DFT results

Compound & Symmetry & Method & Crystallographic density D_x [g/cm^3] & Energy relative to competing phases [meV/atom] & Cohesive energy [eV atom⁻¹] \\
\hline
Mg2CdZnSe4 (magnesium cadmium zinc selenide) & Pmn21 & DFT (r2SCAN) & 4.35 & 7 & 3.14 \\